{"formula": "yttrium bismuth oxide (Y2BiO2)", "sg": "I4/mmm", "xc": "DFT (PBEsol)", "density of states within about 0.2 eV of the Fermi energy [states/eV per atom]": 0.120}
{"formula": "HgCuBrI", "sg": "P3m1", "xc": "PET-OMat-S (machine-learned potential)", "Voigt–Reuss–Hill shear modulus [GPa]": 4.19, "modulus of elasticity (Hill average) [GPa]": 11.79, "elastic stiffness c11 [GPa]": 26.58, "elastic stiffness c12 [GPa]": 17.03, "elastic stiffness c13 [GPa]": 15.74, "elastic stiffness c33 [GPa]": 40.60}